Computed values

r²SCAN+rVV10 gives La$_2$YScSe$_6$ (space group P2$_1$/c) (T = 600 K) a median mean free path of heat-carrying phonons of 4.0 nm, a median group velocity v$_g$ of the heat carriers of 1.5 km s⁻¹ and a median phonon lifetime (heat-carrying modes) of 2.6 ps.
DFT-r2SCAN predicts that BaNb8O14 (space group Pbam) (at 300 K) has a median mean free path of heat-carrying phonons of 68 nm, a median group velocity v$_g$ of the heat carriers of 3.6 km s⁻¹ and a median phonon lifetime (heat-carrying modes) of 18 ps.
DFT-r2SCAN predicts that BaSrSn (space group Pnma) (T = 600 K) has a median mean free path of heat-carrying phonons of 7.9 nm, a median group velocity v$_g$ of the heat carriers of 1.5 km s⁻¹ and a median phonon lifetime (heat-carrying modes) of 4.7 ps.
r²SCAN+rVV10 predicts that MgGa2Te4 (space group I-42m) (at 600 K) has a median mean free path of heat-carrying phonons of 27 nm, a median group velocity v$_g$ of the heat carriers of 1.7 km s⁻¹ and a median phonon lifetime (heat-carrying modes) of 15 ps.
r²SCAN+rVV10 gives Ga4SnSb2Te (space group I-42m) (at 300 K) a median mean free path of heat-carrying phonons of 180 nm, a median group velocity v$_g$ of the heat carriers of 2.1 km s⁻¹ and a median phonon lifetime (heat-carrying modes) of 100 ps.
DFT-r2SCAN gives Zn$_2$GaO$_2$N (space group Cmc2$_1$) (T = 300 K) a median mean free path of heat-carrying phonons of 200 nm, a median group velocity v$_g$ of the heat carriers of 3.0 km s⁻¹ and a median phonon lifetime (heat-carrying modes) of 61 ps.
r²SCAN+U predicts that FeTi$_2$O$_2$(PO$_4$)$_2$ (space group P2$_1$/c) (T = 600 K) has a median mean free path of heat-carrying phonons of 4.6 nm, a median group velocity v$_g$ of the heat carriers of 3.4 km s⁻¹ and a median phonon lifetime (heat-carrying modes) of 1.4 ps.
r²SCAN+rVV10 predicts that La$_3$MgAlSe$_7$ (space group P6$_3$) (T = 300 K) has a median mean free path of heat-carrying phonons of 39 nm, a median group velocity v$_g$ of the heat carriers of 2.1 km s⁻¹ and a median phonon lifetime (heat-carrying modes) of 15 ps.
r²SCAN+U predicts that K$_2$CoO$_2$ (space group P2$_1$/c) (T = 300 K) has a median mean free path of heat-carrying phonons of 7.9 nm, a median group velocity v$_g$ of the heat carriers of 2.0 km s⁻¹ and a median phonon lifetime (heat-carrying modes) of 3.5 ps.
DFT-r2SCAN gives CdVO3Cl (space group Pnma) (at 300 K) a median mean free path of heat-carrying phonons of 3.4 nm, a median group velocity v$_g$ of the heat carriers of 2.2 km s⁻¹ and a median phonon lifetime (heat-carrying modes) of 2.4 ps.
r²SCAN+rVV10 predicts that NiPtS4 (space group P2/m) (at 600 K) has a median mean free path of heat-carrying phonons of 77 nm, a median group velocity v$_g$ of the heat carriers of 3.2 km s⁻¹ and a median phonon lifetime (heat-carrying modes) of 21 ps.
DFT-r2SCAN predicts that Li$_6$MoN$_4$ (space group P4$_2$/nmc) (T = 300 K) has a median mean free path of heat-carrying phonons of 42 nm, a median group velocity v$_g$ of the heat carriers of 4.7 km s⁻¹ and a median phonon lifetime (heat-carrying modes) of 8.6 ps.
r²SCAN+rVV10 gives RbTbCdTe$_3$ (space group Cmcm) (T = 300 K) a median mean free path of heat-carrying phonons of 15 nm, a median group velocity v$_g$ of the heat carriers of 1.3 km s⁻¹ and a median phonon lifetime (heat-carrying modes) of 10 ps.
DFT-r2SCAN predicts that Ti(SeO3)2 (space group P21/c) (at 300 K) has a median mean free path of heat-carrying phonons of 1.8 nm, a median group velocity v$_g$ of the heat carriers of 1.9 km s⁻¹ and a median phonon lifetime (heat-carrying modes) of 1.2 ps.
r²SCAN+U gives Na$_3$Fe(PO$_4$)$_2$ (space group C2/c) (T = 300 K) a median mean free path of heat-carrying phonons of 4.9 nm, a median group velocity v$_g$ of the heat carriers of 2.9 km s⁻¹ and a median phonon lifetime (heat-carrying modes) of 1.6 ps.
DFT-r2SCAN predicts that BaIn$_2$F$_8$ (space group C2/m) (T = 300 K) has a median mean free path of heat-carrying phonons of 11 nm, a median group velocity v$_g$ of the heat carriers of 2.6 km s⁻¹ and a median phonon lifetime (heat-carrying modes) of 3.8 ps.